Calculated properties

We ran ωB97M-V//ωB97X-D3(BJ) on the gas-phase dissociation MgH(OMe)⁻ → MgH + OCH3⁻ (remark: not checked against measurements) and found that its 0 K dissociation energy is 2.76 eV.
When the gas-phase reaction P(SiH$_3$)$_3$⁻ → P(SiH$_3$)$_2$ + SiH$_3$⁻ is calculated with ωB97M-V//ωB97X-D3(BJ) (remark: not checked against measurements; the ion is at best metastable), the 0 K dissociation energy is 1.62 eV.
We ran ωB97M-V//ωB97X-D3(BJ) on the gas-phase dissociation BH2(NMe2)⁺ → BH2 + NMe2⁺ (remark: not checked against measurements; a ground state's spin is unsure; the ion is taken intact, though it has a lower isomer) and found that its 0 K dissociation energy is 5.35 eV.
We ran ωB97M-V//ωB97X-D3(BJ) on the gas-phase dissociation CaBr2⁻ → CaBr + Br⁻ (remark: not checked against measurements) and found that its 0 K dissociation energy is 2.16 eV.
We ran ωB97M-V//ωB97X-D3(BJ) on the gas-phase dissociation GeCl2(NCMe)⁻ (in loosely held pieces) → GeCl2⁻ + MeCN (NCMe: acetonitrile) (remark: not checked against measurements) and found that its 0 K dissociation energy is 0.53 eV.
When the gas-phase dissociation SnH2Me⁺ → SnH2 + CH3⁺ is calculated with ωB97M-V//ωB97X-D3(BJ) (remark: not checked against measurements), the 0 K dissociation energy is 4.40 eV.
When the gas-phase dissociation tBuOH⁺ → OtBu + H⁺ (parent molecule: tert-butanol) is calculated with ωB97M-V//ωB97X-D3(BJ) (remark: not checked against measurements), the 0 K dissociation energy is 8.30 eV.
We ran ωB97M-V//ωB97X-D3(BJ) on the gas-phase dissociation Nb(NtBu)(OH)3⁺ → Nb(OH)3⁺ + NtBu (remark: not checked against measurements) and found that its 0 K dissociation energy is 3.55 eV.
When the gas-phase dissociation GeMe3(NEt2)⁺ → GeMe2(NEt2)⁺ + CH3 is calculated with ωB97M-V//ωB97X-D3(BJ) (remark: not checked against measurements), the 0 K dissociation energy is 1.79 eV.
We ran ωB97M-V//ωB97X-D3(BJ) on the gas-phase dissociation SiMeBr2⁻ → SiBr2 + CH3⁻ (remark: not checked against measurements) and found that its 0 K dissociation energy is 4.38 eV.
When the gas-phase dissociation TiCl4(SMe2)⁺ (in loosely held pieces) → TiCl4 + Me2S⁺ is calculated with ωB97M-V//ωB97X-D3(BJ) (remark: not checked against measurements), the 0 K dissociation energy is 0.35 eV.
When the gas-phase dissociation AlCl3(PMe3)⁻ (in loosely held pieces) → AlCl2(PMe3) + Cl⁻ is calculated with ωB97M-V//ωB97X-D3(BJ) (remark: not checked against measurements; the ion is at best metastable; a dipole-bound anion wouldn't show in this basis), the 0 K dissociation energy is 1.80 eV.
When loss of neutral OCH$_2$CF$_3$ from SiCl$_3$(OCH$_2$CF$_3$)⁻ to form SiCl$_3$⁻ in the gas phase is calculated with ωB97M-V//ωB97X-D3(BJ) (remark: not checked against measurements), the 0 K dissociation energy is 2.69 eV.
We ran ωB97M-V//ωB97X-D3(BJ) on the gas-phase dissociation ZnEt2(NHMe2)⁺ → ZnEt2 + HNMe2⁺ (remark: not checked against measurements) and found that its 0 K dissociation energy is 1.58 eV.
When the breakup of the free negative ion Os(OH)⁻ into OH and a singly charged osmium anion is calculated with ωB97M-V//ωB97X-D3(BJ) (remark: not checked against measurements), the 0 K dissociation energy is 3.88 eV.
When the gas-phase reaction Ge(NH$_2$)$_3$⁻ → Ge(NH$_2$)$_2$ + NH$_2$⁻ is calculated with ωB97M-V//ωB97X-D3(BJ) (remark: not checked against measurements), the 0 K dissociation energy is 2.26 eV.
When the gas-phase dissociation NiCp(allyl)⁻ → Ni(allyl) + Cp⁻ is calculated with ωB97M-V//ωB97X-D3(BJ) (remark: not checked against measurements), the 0 K dissociation energy is 2.44 eV.
When the gas-phase dissociation Mo(iPrCp)⁻ → Mo + iPrCp⁻ is calculated with ωB97M-V//ωB97X-D3(BJ) (remark: not checked against measurements), the 0 K dissociation energy is 1.54 eV.
When the gas-phase release of a singly charged chlorine cation from MoFCl$_3$⁺ to form MoFCl$_2$ is calculated with ωB97M-V//ωB97X-D3(BJ) (remark: not checked against measurements), the 0 K dissociation energy is 7.17 eV.
When the gas-phase release of a singly charged fluorine cation from SnFI$_2$⁺ to form SnI$_2$ is calculated with ωB97M-V//ωB97X-D3(BJ) (remark: not checked against measurements), the 0 K dissociation energy is 12.40 eV.
We ran ωB97M-V//ωB97X-D3(BJ) on the gas-phase dissociation GaH2(OiPr)⁺ → GaH2 + OiPr⁺ (rearranged) (remark: not checked against measurements) and found that its 0 K dissociation energy is 0.51 eV.
We ran ωB97M-V//ωB97X-D3(BJ) on the gas-phase dissociation IrCp(CO)(PH3)⁺ → Ir(CO)(PH3) + Cp⁺ (remark: not checked against measurements) and found that its 0 K dissociation energy is 5.50 eV.
We ran ωB97M-V//ωB97X-D3(BJ) on the gas-phase release of a singly charged fluorine cation from CF$_3$CH$_2$CF$_3$⁺ to form CF$_3$CH$_2$CF$_2$ (parent molecule: 1,1,1,3,3,3-hexafluoropropane) (remark: not checked against measurements) and found that its 0 K dissociation energy is 10.21 eV.
We ran ωB97M-V//ωB97X-D3(BJ) on SiH$_3$ elimination from gaseous La(SiH$_3$)Cl$_2$⁺ yielding LaCl$_2$⁺ (remark: not checked against measurements) and found that its 0 K dissociation energy is 0.60 eV.
We ran ωB97M-V//ωB97X-D3(BJ) on the gas-phase dissociation Ru(MeCp)H⁺ → RuH⁺ + MeCp (remark: not checked against measurements; a ground state's spin is unsure) and found that its 0 K dissociation energy is 5.01 eV.
We ran ωB97M-V//ωB97X-D3(BJ) on the Sr + H⁻ dissociation channel of gas-phase SrH⁻ (remark: not checked against measurements) and found that its 0 K dissociation energy is 1.73 eV.
We ran ωB97M-V//ωB97X-D3(BJ) on the gas-phase dissociation Mo(EtCp)2H⁻ → Mo(EtCp)2 + H⁻ (remark: not checked against measurements) and found that its 0 K dissociation energy is 2.48 eV.
When the GeH(PH$_3$)⁻ + H dissociation channel of gas-phase GeH$_2$(PH$_3$)⁻ (a loose complex of fragments) is calculated with ωB97M-V//ωB97X-D3(BJ) (remark: not checked against measurements; a ground state's spin is unsure), the 0 K dissociation energy is 2.80 eV.
When the gas-phase dissociation Se(SH)⁻ → Se⁻ + SH is calculated with ωB97M-V//ωB97X-D3(BJ) (remark: not checked against measurements), the 0 K dissociation energy is 2.62 eV.
We ran ωB97M-V//ωB97X-D3(BJ) on the gas-phase dissociation SiH2(NEtMe)⁻ → SiH(NEtMe) + H⁻ (remark: not checked against measurements) and found that its 0 K dissociation energy is 2.46 eV.
When the gas-phase fragmentation of the rearranged GaH$_3$(C$_2$H$_4$)⁺ cation to GaH$_2$(C$_2$H$_4$)⁺ and atomic hydrogen is calculated with ωB97M-V//ωB97X-D3(BJ) (remark: not checked against measurements), the 0 K dissociation energy is 1.54 eV.
When loss of neutral SH from Sc(SH)$_3$⁻ to form Sc(SH)$_2$⁻ in the gas phase is calculated with ωB97M-V//ωB97X-D3(BJ) (remark: not checked against measurements), the 0 K dissociation energy is 4.00 eV.